Relaxed structures from a DFT study of SiH3N(CH3)2 adsorbed on Si-terminated TaSi2(10-12) precovered with 7.9 CH3O per nm²

They can include metastable forms and reference structures, such as a clean host or a free molecule. Learned potentials proposed many of the starting structures, and made any amorphous part.

A slab (C12H36O12Si60Ta27), relaxed in rev-vdW-DF2 with the first 45 atoms held:
147
Lattice="14.3049 0 0 -4.6427 10.6756 0 0 0 25" pbc="T T F"
Si 10.787 1.638 6
Si 6.519 2.264 6.038
Si -0.298 5.197 6
Si 9.74 5.822 6.038
Si 2.923 8.755 6
Si -1.344 9.381 6.038
Si 13.721 0.529 6.488
Si 2.636 4.087 6.488
Si 5.857 7.646 6.488
Ta 8.317 0.564 6.88
Si 4.068 1.101 6.86
Ta 11.538 4.123 6.88
Si 7.289 4.66 6.86
Ta 0.454 7.681 6.88
Si 10.509 8.218 6.86
Ta 0.257 3.004 7.31
Ta 3.478 6.563 7.31
Ta 6.698 10.121 7.31
Ta 1.67 0.107 7.74
Ta 4.891 3.665 7.74
Ta 8.112 7.224 7.74
Si 9.069 3.049 7.759
Si -2.015 6.607 7.759
Si 1.205 10.166 7.759
Si 12.182 1.921 8.132
Si 1.098 5.48 8.132
Si 4.319 9.038 8.132
Si 6.761 2.045 8.581
Si 2.493 2.671 8.62
Si 9.981 5.604 8.581
Si 5.714 6.229 8.62
Si -1.103 9.162 8.581
Si 8.935 9.788 8.62
Si 9.695 0.936 9.069
Si -1.389 4.494 9.069
Si 1.831 8.053 9.069
Si 0.042 1.508 9.442
Si 3.263 5.067 9.442
Si 6.483 8.625 9.442
Ta 4.291 0.971 9.461
Ta 7.512 4.53 9.461
Ta 10.733 8.088 9.461
Ta 10.536 3.411 9.891
Ta -0.548 6.97 9.891
Ta 2.672 10.528 9.891
Ta 11.932 0.503 10.304
Si 5.033 3.459 10.287
Ta 0.854 4.066 10.325
Si 8.274 7.008 10.292
Ta 4.073 7.635 10.305
Si -2.855 10.558 10.286
Si 8.133 2.311 10.695
Si 11.375 5.861 10.692
Si 0.293 9.435 10.674
Si 2.68 2.477 11.233
Si 12.768 3.058 11.216
Si 5.927 6.062 11.157
Si 1.731 6.667 11.174
Si 9.147 9.612 11.157
Si 4.956 10.232 11.205
Si 5.659 1.371 11.717
Si 8.9 4.918 11.723
Si -2.197 8.481 11.706
Ta 0.307 1.363 12.026
Ta 3.56 5.012 12.007
Ta 6.765 8.49 12.009
Si 10.253 1.892 12.074
Si -0.798 5.445 12.095
Si 2.45 9.019 12.081
Ta 3.288 0.233 12.281
Ta 6.5 3.836 12.317
Ta 9.742 7.394 12.343
Ta 0.06 7.933 12.81
Ta 7.864 0.825 12.872
Si 1.214 4.333 12.901
Ta 11.133 4.393 12.875
Si 12.273 1.753 13.243
Si 4.215 2.746 13.223
Si 7.457 6.255 13.29
Si 4.555 9.105 13.266
Si -3.647 9.791 13.359
Si 8.676 3.176 13.508
Si -2.35 6.738 13.511
Si 4.826 6.717 13.501
Si 0.825 10.282 13.454
O 0.789 2.838 13.682
Si 8.097 10.07 13.657
Si 2.041 6.524 13.824
O 12.267 3.153 14.377
O 4.265 10.315 14.501
O -1.227 7.489 14.62
O 6.345 0.484 14.656
O 9.557 3.855 14.806
O 4.179 2.506 14.905
O 7.788 6.149 14.95
O -3.295 9.575 15.023
H 2.825 0.399 15.132
H 10.565 0.726 15.136
C 0.989 2.585 15.082
O 4.992 6.414 15.149
H 9.062 7.815 15.088
H 0.441 1.669 15.333
H 2.057 2.452 15.292
O 7.899 9.789 15.309
H 5.244 4.21 15.544
O 2.108 6.459 15.508
C 9.712 0.172 15.557
C 8.818 6.872 15.607
H 6.115 2.648 15.67
H 0.598 3.436 15.659
H 9.743 6.275 15.661
C -2.267 10.253 15.723
C 5.133 3.136 15.771
C 12.109 3.158 15.799
H 2.942 4.566 15.824
H -0.612 5.902 15.836
H 6.141 8.046 15.765
C -0.937 6.952 15.918
H -1.456 9.552 15.979
H 2.293 9.674 16.023
C 1.794 10.655 15.997
H 9.079 0.845 16.149
H 11.271 2.521 16.112
H 11.916 4.191 16.119
C 5.374 7.347 16.139
C 9.068 3.849 16.159
H 8.07 4.306 16.197
H 5.445 10.033 16.189
H 13.027 2.797 16.279
H 13.378 0.654 16.449
C 2.518 5.416 16.376
H -0.116 7.537 16.353
H 0.776 10.563 16.407
H 9.026 2.816 16.539
H -1.843 7.023 16.542
H 4.489 7.915 16.484
C 8.452 10.265 16.513
H 6.999 0.704 16.603
H 8.481 7.119 16.629
H 1.967 0.007 16.657
H 4.775 3.017 16.808
H 9.756 4.428 16.789
H 9.347 9.683 16.787
H 1.646 5.068 16.96
H 5.801 6.794 16.992
H 3.278 5.793 17.077
H 7.695 10.162 17.311

A slab (C12H36O12Si60Ta27), relaxed in rev-vdW-DF2 with the first 45 atoms held:
147
Lattice="14.3049 0 0 -4.6427 10.6756 0 0 0 25" pbc="T T F"
Si 10.787 1.638 6
Si 6.519 2.264 6.038
Si -0.298 5.197 6
Si 9.74 5.822 6.038
Si 2.923 8.755 6
Si -1.344 9.381 6.038
Si 13.721 0.529 6.488
Si 2.636 4.087 6.488
Si 5.857 7.646 6.488
Ta 8.317 0.564 6.88
Si 4.068 1.101 6.86
Ta 11.538 4.123 6.88
Si 7.289 4.66 6.86
Ta 0.454 7.681 6.88
Si 10.509 8.218 6.86
Ta 0.257 3.004 7.31
Ta 3.478 6.563 7.31
Ta 6.698 10.121 7.31
Ta 1.67 0.107 7.74
Ta 4.891 3.665 7.74
Ta 8.112 7.224 7.74
Si 9.069 3.049 7.759
Si -2.015 6.607 7.759
Si 1.205 10.166 7.759
Si 12.182 1.921 8.132
Si 1.098 5.48 8.132
Si 4.319 9.038 8.132
Si 6.761 2.045 8.581
Si 2.493 2.671 8.62
Si 9.981 5.604 8.581
Si 5.714 6.229 8.62
Si -1.103 9.162 8.581
Si 8.935 9.788 8.62
Si 9.695 0.936 9.069
Si -1.389 4.494 9.069
Si 1.831 8.053 9.069
Si 0.042 1.508 9.442
Si 3.263 5.067 9.442
Si 6.483 8.625 9.442
Ta 4.291 0.971 9.461
Ta 7.512 4.53 9.461
Ta 10.733 8.088 9.461
Ta 10.536 3.411 9.891
Ta -0.548 6.97 9.891
Ta 2.672 10.528 9.891
Si 5.036 3.441 10.314
Ta 0.854 4.051 10.296
Si 8.298 7.047 10.346
Ta 4.061 7.631 10.32
Si -2.83 10.556 10.341
Ta 11.946 0.556 10.358
Si 8.121 2.328 10.67
Si 11.381 5.872 10.736
Si 0.33 9.43 10.776
Si 9.182 9.572 11.118
Si 4.899 10.092 11.093
Si 2.702 2.446 11.204
Si 12.778 3.083 11.208
Si 5.931 6.045 11.2
Si 1.689 6.672 11.165
Si 5.688 1.41 11.651
Si -2.166 8.488 11.655
Si 8.879 4.975 11.769
Si 10.204 2.012 12.002
Ta 3.498 5.007 11.996
Ta 6.755 8.513 11.999
Ta 0.259 1.297 12.055
Si -0.761 5.514 12.112
Si 2.511 9.008 12.151
Ta 3.406 0.271 12.368
Ta 6.505 3.852 12.397
Ta 9.833 7.412 12.53
Ta 7.881 0.832 12.82
Si 1.175 4.176 12.807
Ta 11.155 4.395 12.937
Ta 0.066 8 12.935
Si 4.438 7.537 13.104
Si 4.153 2.719 13.181
Si 12.203 1.8 13.286
Si 7.35 6.43 13.348
Si 5.705 10.566 13.313
Si 8.704 3.143 13.501
Si -3.379 9.802 13.581
Si 8.436 9.88 13.55
O 0.73 2.767 13.696
Si -2.216 6.941 13.735
Si 1.979 6.324 13.773
O 6.416 5.216 14.21
O 8.748 6.59 14.38
Si 0.215 10.673 14.51
O 6.593 0.493 14.593
O 9.702 3.914 14.692
O -2.349 5.406 14.735
O 4.255 7.649 14.801
O 0.398 8.999 14.896
C 0.932 2.528 15.102
H 1.643 1.702 15.217
O 8.141 9.748 15.223
O -3.127 10.094 15.245
H -0.328 5.223 15.263
O 1.968 5.843 15.406
H 6.123 8.414 15.37
H -0.036 2.239 15.534
H 3.648 4.617 15.456
H 1.296 3.446 15.576
C 6.412 4.803 15.574
H 5.63 4.039 15.685
C -1.33 5.008 15.661
C 5.077 8.35 15.718
H 8.249 0.621 15.821
H 3.784 2.416 15.791
H 10.647 2.417 15.811
H 7.381 4.358 15.85
C 9.008 6.788 15.774
C 7.172 0.836 15.871
H -1.431 3.929 15.85
H 10.098 6.778 15.904
H 4.708 9.38 15.871
H 12.372 0.946 16.028
C 10.04 3.326 15.957
H -2.317 8.31 15.971
O 4.397 0.443 16.065
H 7.026 1.912 16.062
C 3.03 5.244 16.121
H 8.6 7.756 16.096
H 1.953 8.353 16.127
H 6.19 5.664 16.225
C 0.859 8.465 16.154
C 12.887 0 16.282
H 0.408 7.476 16.288
C -2.83 9.229 16.319
H 8.574 5.969 16.361
H 13.939 0.224 16.52
H 9.117 3.067 16.5
H 10.605 4.068 16.535
C 4.012 1.688 16.59
H -1.468 5.569 16.603
H 3.673 6.015 16.575
H 6.707 0.253 16.675
H 5.044 7.823 16.689
H 2.611 4.613 16.925
H -3.75 8.935 16.855
H 0.546 9.144 16.958
H -2.154 9.754 17.013
H 3.109 1.559 17.214
H 4.816 2.107 17.225
H 7.756 10.239 17.17

A slab (C12H36O12Si60Ta27), relaxed in rev-vdW-DF2 with the first 45 atoms held:
147
Lattice="14.3049 0 0 -4.6427 10.6756 0 0 0 25" pbc="T T F"
Si 10.787 1.638 6
Si 6.519 2.264 6.038
Si -0.298 5.197 6
Si 9.74 5.822 6.038
Si 2.923 8.755 6
Si -1.344 9.381 6.038
Si 13.721 0.529 6.488
Si 2.636 4.087 6.488
Si 5.857 7.646 6.488
Ta 8.317 0.564 6.88
Si 4.068 1.101 6.86
Ta 11.538 4.123 6.88
Si 7.289 4.66 6.86
Ta 0.454 7.681 6.88
Si 10.509 8.218 6.86
Ta 0.257 3.004 7.31
Ta 3.478 6.563 7.31
Ta 6.698 10.121 7.31
Ta 1.67 0.107 7.74
Ta 4.891 3.665 7.74
Ta 8.112 7.224 7.74
Si 9.069 3.049 7.759
Si -2.015 6.607 7.759
Si 1.205 10.166 7.759
Si 12.182 1.921 8.132
Si 1.098 5.48 8.132
Si 4.319 9.038 8.132
Si 6.761 2.045 8.581
Si 2.493 2.671 8.62
Si 9.981 5.604 8.581
Si 5.714 6.229 8.62
Si -1.103 9.162 8.581
Si 8.935 9.788 8.62
Si 9.695 0.936 9.069
Si -1.389 4.494 9.069
Si 1.831 8.053 9.069
Si 0.042 1.508 9.442
Si 3.263 5.067 9.442
Si 6.483 8.625 9.442
Ta 4.291 0.971 9.461
Ta 7.512 4.53 9.461
Ta 10.733 8.088 9.461
Ta 10.536 3.411 9.891
Ta -0.548 6.97 9.891
Ta 2.672 10.528 9.891
Si 5.044 3.472 10.29
Ta 0.858 4.071 10.319
Si 8.285 7.009 10.304
Ta 4.078 7.637 10.312
Si -2.84 10.542 10.288
Ta 11.934 0.541 10.361
Si 8.127 2.312 10.683
Si 11.377 5.854 10.701
Si 0.305 9.431 10.683
Si 9.181 9.612 11.105
Si 2.69 2.479 11.234
Si 12.82 3.084 11.154
Si 1.727 6.68 11.203
Si 4.944 10.212 11.183
Si 5.909 6.088 11.294
Si 5.657 1.373 11.72
Si -2.177 8.449 11.698
Si 8.912 4.932 11.769
Ta 0.331 1.333 12.034
Ta 3.553 5.017 11.997
Ta 6.809 8.521 11.995
Si 10.186 1.923 12.052
Si -0.822 5.491 12.113
Si 2.468 9.033 12.092
Ta 3.294 0.235 12.278
Ta 6.536 3.808 12.305
Ta 9.776 7.428 12.384
Si 1.194 4.273 12.849
Ta 11.16 4.342 12.81
Ta 0.06 7.955 12.845
Ta 7.878 0.847 12.857
Si 12.279 1.686 13.056
Si 4.203 2.8 13.196
Si 7.487 6.295 13.27
Si 4.645 9.2 13.304
Si -3.537 9.771 13.433
Si 0.836 10.298 13.468
Si 4.443 6.87 13.594
Si 8.304 9.893 13.619
O 0.814 2.82 13.709
Si 8.731 3.217 13.668
Si -2.515 6.675 13.78
Si 1.889 6.354 13.897
O 4.359 10.434 14.511
O -1.223 7.468 14.615
O 6.369 0.521 14.653
O 3.919 2.402 14.802
O 11.561 5.184 14.806
O 7.56 6.064 14.933
H 10.681 0.891 15.039
C 0.489 2.78 15.11
O -3.158 9.606 15.097
H -0.607 2.756 15.216
O 4.796 6.545 15.21
H 2.557 0.731 15.337
O 8.911 3.462 15.336
H 9.124 7.42 15.331
O 8.03 9.774 15.278
C 9.86 0.33 15.514
H 0.917 1.866 15.537
O 1.862 5.727 15.492
H 0.908 3.67 15.602
H 4.608 4.216 15.625
H 6.965 2.806 15.748
H 6.15 8.073 15.675
H -1.184 9.929 15.684
C 8.553 6.601 15.802
C -2.181 10.394 15.761
C 4.127 3.269 15.921
C -0.925 7.375 16.015
H 2.353 9.679 15.964
C 1.882 10.674 15.981
H 9.261 1.02 16.118
C 11.696 4.644 16.127
H 9.25 5.798 16.083
C 5.334 7.483 16.125
H 5.634 10.204 16.136
C 7.802 3.343 16.226
H 11.096 3.726 16.182
H -0.15 8.118 16.239
H 12.687 0.929 16.277
H -1.552 4.424 16.343
H -0.539 6.375 16.25
H 3.157 3.502 16.387
C 8.426 10.57 16.375
H 7.438 4.338 16.52
H 2.304 7.508 16.509
H 4.546 8.172 16.486
H 0.888 10.607 16.453
H 9.521 10.597 16.47
H 7.149 0.688 16.56
H -1.835 7.595 16.595
H 4.763 2.746 16.654
C 2.213 6.418 16.676
H 8.06 6.996 16.706
H -2.452 10.471 16.83
H 11.318 5.368 16.867
H 5.738 6.93 16.988
H 8.128 2.794 17.127
H 3.176 6.047 17.059
H 8.001 10.127 17.291
H 1.437 6.25 17.442

A slab (C12H36O12Si60Ta27), relaxed in rev-vdW-DF2 with the first 45 atoms held:
147
Lattice="14.3049 0 0 -4.6427 10.6756 0 0 0 25" pbc="T T F"
Si 10.787 1.638 6
Si 6.519 2.264 6.038
Si -0.298 5.197 6
Si 9.74 5.822 6.038
Si 2.923 8.755 6
Si -1.344 9.381 6.038
Si 13.721 0.529 6.488
Si 2.636 4.087 6.488
Si 5.857 7.646 6.488
Ta 8.317 0.564 6.88
Si 4.068 1.101 6.86
Ta 11.538 4.123 6.88
Si 7.289 4.66 6.86
Ta 0.454 7.681 6.88
Si 10.509 8.218 6.86
Ta 0.257 3.004 7.31
Ta 3.478 6.563 7.31
Ta 6.698 10.121 7.31
Ta 1.67 0.107 7.74
Ta 4.891 3.665 7.74
Ta 8.112 7.224 7.74
Si 9.069 3.049 7.759
Si -2.015 6.607 7.759
Si 1.205 10.166 7.759
Si 12.182 1.921 8.132
Si 1.098 5.48 8.132
Si 4.319 9.038 8.132
Si 6.761 2.045 8.581
Si 2.493 2.671 8.62
Si 9.981 5.604 8.581
Si 5.714 6.229 8.62
Si -1.103 9.162 8.581
Si 8.935 9.788 8.62
Si 9.695 0.936 9.069
Si -1.389 4.494 9.069
Si 1.831 8.053 9.069
Si 0.042 1.508 9.442
Si 3.263 5.067 9.442
Si 6.483 8.625 9.442
Ta 4.291 0.971 9.461
Ta 7.512 4.53 9.461
Ta 10.733 8.088 9.461
Ta 10.536 3.411 9.891
Ta -0.548 6.97 9.891
Ta 2.672 10.528 9.891
Ta 11.931 0.492 10.287
Si 5.033 3.453 10.289
Ta 0.857 4.051 10.316
Si 8.271 7.008 10.304
Ta 4.078 7.64 10.312
Si -2.831 10.566 10.291
Si 8.128 2.316 10.693
Si 11.394 5.863 10.671
Si 0.301 9.437 10.688
Si 9.154 9.604 11.142
Si 12.766 3.044 11.208
Si 1.737 6.665 11.198
Si 4.949 10.232 11.192
Si 2.683 2.438 11.25
Si 5.893 6.099 11.313
Si 5.625 1.353 11.736
Si -2.166 8.457 11.662
Si 8.884 4.927 11.756
Ta 0.26 1.34 12.009
Ta 3.55 4.99 12.008
Ta 6.821 8.564 12.007
Si 10.234 1.889 12.073
Si -0.763 5.449 12.104
Si 2.47 9.025 12.08
Ta 6.517 3.804 12.301
Ta 3.26 0.201 12.375
Ta 9.774 7.393 12.361
Si 1.218 4.208 12.847
Ta 11.143 4.389 12.803
Ta 0.079 7.934 12.821
Ta 7.862 0.836 12.856
Si 12.232 1.758 13.236
Si 4.21 2.769 13.245
Si 7.482 6.31 13.242
Si 4.628 9.174 13.296
Si -3.685 9.789 13.257
Si -2.345 6.713 13.486
Si 0.858 10.273 13.482
Si 8.726 3.205 13.604
Si 4.425 6.847 13.607
O 0.774 2.773 13.701
Si 8.227 10.087 13.716
Si 1.867 6.313 13.882
O -2.387 10.452 14.343
O 12.071 3.136 14.389
O 4.324 10.398 14.502
O 6.373 0.535 14.648
O -1.295 7.517 14.619
O 4.031 2.428 14.886
O 7.558 6.026 14.906
C 0.891 2.556 15.121
O 4.794 6.548 15.224
H 9.042 7.465 15.225
H 1.861 2.091 15.328
O 9.021 3.505 15.252
H 0.074 1.888 15.419
O 8.085 9.984 15.417
O 1.876 5.686 15.479
H -0.847 9.747 15.532
C 9.736 0.204 15.624
H 9.721 1.302 15.604
H 0.818 3.521 15.64
H 4.854 4.239 15.591
H 6.135 8.103 15.645
C -1.846 10.195 15.639
H 6.125 10.517 15.57
C 8.583 6.585 15.713
H 7.086 2.924 15.799
C 12.042 3.18 15.825
C 4.296 3.357 15.942
H 9.379 5.841 15.885
H -0.544 6.017 15.867
C -1.046 6.994 15.93
C 6.518 0.105 16.006
C 5.355 7.486 16.124
H 2.267 9.752 16.058
H 2.887 0.475 16.179
H 12.23 2.172 16.227
C 7.994 3.372 16.234
H 11.053 3.527 16.151
H -1.48 3.868 16.179
H 9.827 9.139 16.186
H -2.495 9.505 16.195
H 3.344 3.708 16.374
H 2.206 7.519 16.444
C 9.062 9.896 16.43
H 5.534 0.153 16.499
H 7.207 0.786 16.517
H -2.002 6.897 16.47
H -0.388 7.7 16.457
H 4.571 8.152 16.53
H 14.217 0.185 16.595
H 7.723 4.356 16.642
C 2.165 6.432 16.646
H 4.626 10.516 16.553
H 4.879 2.838 16.721
H 8.15 6.899 16.679
H 5.813 6.932 16.959
H 8.365 2.731 17.053
H 3.137 6.12 17.06
H 1.382 6.25 17.403
H 8.565 9.599 17.369

A slab (C14H45NO12Si61Ta27), relaxed in rev-vdW-DF2 with the first 45 atoms held:
160
Lattice="14.3049 0 0 -4.6427 10.6756 0 0 0 27.5" pbc="T T F"
Si 10.787 1.638 6
Si 6.519 2.264 6.038
Si -0.298 5.197 6
Si 9.74 5.822 6.038
Si 2.923 8.755 6
Si -1.344 9.381 6.038
Si 13.721 0.529 6.488
Si 2.636 4.087 6.488
Si 5.857 7.646 6.488
Ta 8.317 0.564 6.88
Si 4.068 1.101 6.86
Ta 11.538 4.123 6.88
Si 7.289 4.66 6.86
Ta 0.454 7.681 6.88
Si 10.509 8.218 6.86
Ta 0.257 3.004 7.31
Ta 3.478 6.563 7.31
Ta 6.698 10.121 7.31
Ta 1.67 0.107 7.74
Ta 4.891 3.665 7.74
Ta 8.112 7.224 7.74
Si 9.069 3.049 7.759
Si -2.015 6.607 7.759
Si 1.205 10.166 7.759
Si 12.182 1.921 8.132
Si 1.098 5.48 8.132
Si 4.319 9.038 8.132
Si 6.761 2.045 8.581
Si 2.493 2.671 8.62
Si 9.981 5.604 8.581
Si 5.714 6.229 8.62
Si -1.103 9.162 8.581
Si 8.935 9.788 8.62
Si 9.695 0.936 9.069
Si -1.389 4.494 9.069
Si 1.831 8.053 9.069
Si 0.042 1.508 9.442
Si 3.263 5.067 9.442
Si 6.483 8.625 9.442
Ta 4.291 0.971 9.461
Ta 7.512 4.53 9.461
Ta 10.733 8.088 9.461
Ta 10.536 3.411 9.891
Ta -0.548 6.97 9.891
Ta 2.672 10.528 9.891
Si 5.039 3.442 10.306
Ta 0.861 4.058 10.312
Ta 4.059 7.639 10.292
Si -2.827 10.553 10.324
Ta 11.949 0.554 10.372
Si 8.3 7.041 10.355
Si 8.128 2.332 10.679
Si 11.387 5.865 10.718
Si 0.316 9.428 10.758
Si 2.712 2.449 11.199
Si 12.797 3.11 11.18
Si 5.925 6.046 11.223
Si 1.678 6.65 11.162
Si 9.175 9.563 11.162
Si 4.942 10.195 11.168
Si 5.684 1.414 11.635
Si -2.156 8.497 11.659
Si 8.887 4.959 11.765
Ta 0.307 1.324 12.04
Si 10.226 1.861 12.02
Ta 3.511 4.974 11.97
Ta 6.704 8.514 12.041
Si -0.766 5.509 12.113
Si 2.494 9.011 12.144
Ta 3.408 0.27 12.365
Ta 6.515 3.847 12.392
Ta 9.86 7.381 12.513
Ta 7.86 0.805 12.809
Si 1.198 4.242 12.852
Ta 11.162 4.414 12.942
Si 4.278 7.42 12.877
Ta 0.083 8.022 12.937
Si 12.271 1.88 13.187
Si 4.174 2.707 13.172
Si 7.399 6.429 13.361
Si 8.737 3.088 13.456
Si -3.545 9.81 13.477
Si 8.178 10.086 13.566
O 0.788 2.792 13.7
Si -2.195 6.922 13.723
Si 4.989 9.761 13.744
Si 2.049 6.424 13.792
O 6.465 5.206 14.228
O 8.805 6.569 14.384
Si 4.854 0.026 14.521
O 6.553 0.524 14.623
O 9.75 3.849 14.646
O -2.342 5.418 14.764
O 0.357 9.025 14.919
C 1.027 2.558 15.1
O -3.16 10.122 15.112
H 1.697 1.697 15.201
H -0.303 5.255 15.227
H 3.879 4.749 15.293
O 8.091 9.943 15.253
O 2.249 6.045 15.436
O 5.037 9.533 15.419
H 1.462 3.461 15.55
H 5.39 7.483 15.521
H 0.065 2.329 15.578
C 6.594 4.734 15.571
H 10.57 2.23 15.693
H 5.912 3.88 15.688
C -1.291 5.019 15.654
H 3.822 2.484 15.756
H -1.367 3.937 15.827
H 7.624 4.405 15.775
C 9.051 6.913 15.753
H 8.155 0.411 15.94
C 7.145 0.838 15.909
C 10.081 3.199 15.886
H 8.916 7.994 15.892
H -2.48 8.304 15.888
H 12.449 1.203 15.969
H 7.194 1.932 16.02
C 3.317 5.34 16.038
H 10.086 6.619 15.98
O 4.322 0.483 16.055
C 5.511 8.4 16.125
C 0.817 8.509 16.183
H 1.917 8.495 16.203
C -2.87 9.289 16.214
C 12.844 0.22 16.286
H 6.312 5.532 16.276
H 0.45 7.481 16.285
H 10.754 3.86 16.446
H 8.366 6.366 16.415
H 6.578 8.519 16.372
H 9.163 3.028 16.467
H 4.007 6.044 16.532
H 13.895 0.348 16.596
C 4.041 1.761 16.564
H -1.409 5.563 16.609
H 6.533 0.416 16.716
H 2.915 4.657 16.808
H -3.773 9.123 16.828
H -2.096 9.779 16.823
H 0.421 9.145 16.986
H 4.898 2.15 17.147
H 4.923 8.295 17.054
H 7.608 10.545 17.149
H 3.164 1.702 17.232
H 10.87 2.027 18.429
H 4.85 10.656 18.465
H 7.592 4.204 18.695
H 9.365 4.097 18.856
H 6.234 2.181 18.957
N 8.341 2.259 19.013
Si 9.775 1.288 19.122
H 7.037 0.613 19.217
C 8.413 3.695 19.235
C 7.081 1.684 19.463
H 8.325 3.971 20.306
H 10.232 1.013 20.528
H 6.926 1.795 20.556

A slab (C14H45NO12Si61Ta27), relaxed in rev-vdW-DF2 with the first 45 atoms held:
160
Lattice="14.3049 0 0 -4.6427 10.6756 0 0 0 27.5" pbc="T T F"
Si 10.787 1.638 6
Si 6.519 2.264 6.038
Si -0.298 5.197 6
Si 9.74 5.822 6.038
Si 2.923 8.755 6
Si -1.344 9.381 6.038
Si 13.721 0.529 6.488
Si 2.636 4.087 6.488
Si 5.857 7.646 6.488
Ta 8.317 0.564 6.88
Si 4.068 1.101 6.86
Ta 11.538 4.123 6.88
Si 7.289 4.66 6.86
Ta 0.454 7.681 6.88
Si 10.509 8.218 6.86
Ta 0.257 3.004 7.31
Ta 3.478 6.563 7.31
Ta 6.698 10.121 7.31
Ta 1.67 0.107 7.74
Ta 4.891 3.665 7.74
Ta 8.112 7.224 7.74
Si 9.069 3.049 7.759
Si -2.015 6.607 7.759
Si 1.205 10.166 7.759
Si 12.182 1.921 8.132
Si 1.098 5.48 8.132
Si 4.319 9.038 8.132
Si 6.761 2.045 8.581
Si 2.493 2.671 8.62
Si 9.981 5.604 8.581
Si 5.714 6.229 8.62
Si -1.103 9.162 8.581
Si 8.935 9.788 8.62
Si 9.695 0.936 9.069
Si -1.389 4.494 9.069
Si 1.831 8.053 9.069
Si 0.042 1.508 9.442
Si 3.263 5.067 9.442
Si 6.483 8.625 9.442
Ta 4.291 0.971 9.461
Ta 7.512 4.53 9.461
Ta 10.733 8.088 9.461
Ta 10.536 3.411 9.891
Ta -0.548 6.97 9.891
Ta 2.672 10.528 9.891
Ta 11.949 0.512 10.323
Si 5.096 3.483 10.332
Ta 0.862 4.097 10.3
Si 8.253 7.024 10.303
Ta 4.083 7.641 10.306
Si -2.794 10.543 10.325
Si 8.184 2.309 10.711
Si 11.456 5.877 10.661
Si 0.322 9.432 10.726
Si 4.912 10.168 11.122
Si 2.657 2.461 11.212
Si 12.769 3.081 11.214
Si 1.654 6.654 11.261
Si 9.09 9.54 11.296
Si 5.904 6.068 11.367
Si 8.987 4.872 11.537
Si 5.657 1.35 11.691
Si -2.132 8.484 11.695
Ta 0.262 1.388 11.984
Ta 3.499 5.034 11.962
Si -0.743 5.512 12.114
Ta 6.662 8.551 12.105
Si 10.357 1.955 12.186
Ta 9.911 7.264 12.3
Si 2.498 9.004 12.292
Ta 3.348 0.256 12.369
Ta 6.628 3.798 12.491
Ta 11.17 4.508 12.785
Ta 7.881 0.948 12.89
Si 0.892 3.861 12.891
Ta 0.052 7.984 12.883
Si 11.994 0.385 12.959
Si 4.197 2.857 13.032
Si 4.301 7.374 13.119
Si 7.65 6.265 13.16
Si -3.635 9.869 13.165
Si 9.007 3.463 13.642
Si 5.017 9.919 13.709
Si 0.953 10.359 13.75
Si 13.322 2.05 14.067
Si 2.121 5.472 14.061
O 6.953 7.516 14.176
O 3.715 1.795 14.278
H 6.282 3.919 14.348
O 12.278 3.424 14.432
O 1.187 6.911 14.493
Si 10.959 7.505 14.625
H 8.088 1.01 14.729
Si 6.984 2.426 14.751
O 4.296 7.32 14.831
O -1.641 7.494 14.944
H 8.621 8.519 14.906
O -3.575 9.325 14.944
H -0.92 4.982 15.239
H 2.415 8.459 15.163
H 5.06 5.428 15.278
C 7.681 8.088 15.269
O 5.453 10.001 15.353
O 0.609 10.4 15.444
C -1.737 4.307 15.528
O -0.524 1.637 15.63
C 3.349 2.137 15.619
N 8.441 3.291 15.561
O 2.487 4.945 15.607
C 1.695 7.741 15.566
H -1.753 10.15 15.564
H 2.262 2.274 15.672
H 11.655 4.887 15.737
H 7.376 5.109 15.733
C 4.885 6.412 15.745
H 7.063 8.882 15.694
H 9.762 1.639 15.78
H 1.39 0.442 15.895
H 6.07 2.275 15.92
H 3.848 3.071 15.906
C -2.803 10.12 15.886
H 7.891 7.306 16.006
H 0.851 8.274 15.987
H 12.062 0.516 16.086
H 5.833 6.812 16.126
O 10.349 6.912 16.091
H 3.667 1.321 16.279
C 9.413 2.51 16.35
H 0.881 3.815 16.321
C 8.121 4.53 16.291
H -0.299 6.674 16.279
H 2.189 7.117 16.321
C -1.202 7.285 16.294
H 7.049 0.207 16.405
H -1.452 3.733 16.422
H 9.03 5.139 16.404
H 3.945 9.005 16.406
C 12.908 1.024 16.579
H 10.278 3.15 16.586
H 4.199 6.269 16.596
C 4.812 9.658 16.563
C 1.369 10.58 16.617
C 1.618 4.564 16.653
H -0.988 8.247 16.789
H -1.961 6.745 16.87
H -2.882 9.663 16.88
H 1.076 5.428 17.079
H 9.506 8.521 17.133
H 4.493 10.566 17.102
H 13.486 0.281 17.154
H 5.529 9.116 17.208
H 1.407 9.643 17.203
H 5.547 0.678 17.252
H 12.512 1.774 17.288
H 8.955 2.18 17.299
H 7.704 4.276 17.282
C 10 7.549 17.303
H 2.226 4.121 17.46
H 9.297 6.9 17.853
H 10.88 7.717 17.952
